Simulation summary

r2SCAN+D3(BJ) gives the (100) surface of VAlO3 (P21/m) (9.8 Å film) (remark: not the ground state) an ionization potential (IP) of 4.96 eV. HSE06 hybrid DFT gives the (110) surface of La2NSeF (C2/m) (7.6 Å film) (remark: doubtful: the cells may differ in a second way, such as a distortion that only some of them made, so their differences needn't come from the stated change) an ionization potential (IP) of 4.03 eV. r2SCAN+rVV10 predicts that the (001) surface of WTiO4 (P21) (5.1 Å film) has an ionization potential (IP) of 6.33 eV. AM05 predicts that the (001) surface of Ca2PN3 (Cmce) (16.8 Å film) has an ionization potential (IP) of 3.74 eV. HSE06 hybrid DFT predicts that the (010) surface of Sr2GeO4 (P21/m) (14.6 Å film) has an ionization potential (IP) of 6.88 eV. EV93 predicts that the (001) surface of Li2O (Pnma) (14.6 Å film) has an ionization potential (IP) of 3.45 eV. r2SCAN meta-GGA gives the (11-20) surface of CaSn2Te3 (P-3m1) (6.7 Å film) an ionization potential (IP) of 4.35 eV. DFT (PBEsol) gives the (100) surface of FrGaSSe (P-1) (11.1 Å film) an ionization potential (IP) of 5.20 eV. vdW-DF3-opt2 predicts that the (110) surface of GaNbO4 (I41md) (7.0 Å film) has an ionization potential (IP) of 8.06 eV. DFT (PBEsol) predicts that the (010) surface of laurionite-type SrHOI (6.3 Å film) has an ionization potential (IP) of 5.15 eV. optB88-vdW predicts that the (11-20) surface of RbLaSe2 (R-3m) (4.4 Å film) has an ionization potential (IP) of 4.79 eV. HSE06@PBE predicts that a sheet of ε-InSe (P-6m2) (2 layers) has an ionization potential (IP) of 6.02 eV. DFT-LDA predicts that a (110) film of Cs2In2As2S (about 12 Å thick (on the ordered crystal's own axes), with Rb for the outermost Cs) has an ionization potential (IP) of 3.47 eV. HSE06+D3 predicts that a sheet of Hf3Zr2Se10 (C2/m) (1 layer) has an ionization potential (IP) of 6.12 eV. HISS gives the (100) surface of Cs2YbCl4 (I4/mmm) (5.3 Å film) an ionization potential (IP) of 4.52 eV. HSE06 hybrid DFT predicts that the (010) surface of SrCrMn2F8 (Cmmm) (11.1 Å film) (remark: not the ground state) has an ionization potential (IP) of 5.56 eV. HSE06 hybrid DFT gives a (100) film of K2CdGeSe4 (about 8 Å thick (on the ordered crystal's own axes)) an ionization potential (IP) of 6.05 eV. r2SCAN meta-GGA gives the (100) surface of ordered In0.5Ga0.5S (P21/m) (12.7 Å film) an ionization potential (IP) of 5.30 eV. DFT-LDA predicts that the (100) surface of Sr3AsSb (Pmmn) (4.7 Å film) has an ionization potential (IP) of 2.43 eV. DFT (PBEsol) gives the (001) surface of MgHgO2 (C2/c) (5.3 Å film) an ionization potential (IP) of 5.90 eV. DFT (PBEsol) gives the (001) surface of KNO2 (P21/c) (10.1 Å film) an ionization potential (IP) of 5.10 eV. DFT (PBEsol) gives the (100) surface of ordered In0.2Al0.8As0.6Sb0.4 (C2) (4.7 Å film) an ionization potential (IP) of 4.76 eV. GAM predicts that the (010) surface of RbCl2F (Cm) (9.2 Å film) has an ionization potential (IP) of 6.23 eV. r2SCAN+D3(BJ) gives the (001) surface of ordered Ge0.5Si0.5O2 (P-421m) (16.7 Å film) an ionization potential (IP) of 6.63 eV. r2SCAN meta-GGA gives the (001) surface of CuCo2As2O8 (P-1) (18.7 Å film) an ionization potential (IP) of 6.50 eV. SOGGA predicts that the (100) surface of Sr2CuGe2O7 (P-421m) (8.3 Å film) has an ionization potential (IP) of 4.23 eV. BEEF-vdW gives the (11-20) surface of Rb2YScS4 (P-3m1) (5.9 Å film) an ionization potential (IP) of 4.32 eV. DFT (PBEsol) predicts that a neutral V-on-I antisite (next to 1 Cd and 2 V) in a sheet of VCdI4 (36-atom cell) (remark: doubtful) has an ionization potential (IP) of 4.48 eV. rev-vdW-DF2 gives the (110) surface of SrHN (I4mm) (13.2 Å film) an ionization potential (IP) of 2.56 eV. r2SCAN+rVV10 gives the (100) surface of Cd2Hg2ZnSe5 (I-4m2) (6.4 Å film) an ionization potential (IP) of 5.47 eV. HSE06+D3 predicts that a 2D sheet of MgBi2F12 (P-1) (1 layer) has an ionization potential (IP) of 12.27 eV. r2SCAN meta-GGA gives the (10-11) surface of YBiO3 (R-3) (9.8 Å film) an ionization potential (IP) of 5.74 eV.